Calculated properties

Mo self-diffusion along the Σ3 (111)[1-10] symmetric tilt grain boundary in bcc Mo by r2SCAN (remark: this method missed its lab check) -> formation energy of a Mo vacancy, E_f^vac 0.92 eV, energy required to form a Mo self-interstitial 1.03 eV